We ran PBEsol on La₂Pb₃SiZn₆ [P6̄m2, hexagonal] (remark: doubtful: the cell and its end members may not have kept one structure) and found that its formation energy referenced to the P6/mmm phases of LaZn₃Si₂ and LaZn₃Pb₂ is 24.48 meV atom⁻¹.
When LaPbSiZn₃ [P6₃/mmc, hexagonal] is calculated with PET-OMat-S (machine-learned potential) (remark: doubtful: the cell and its end members may not have kept one structure), the formation energy referenced to the P6/mmm phases of LaZn₃Si₂ and LaZn₃Pb₂ is 82.79 meV atom⁻¹.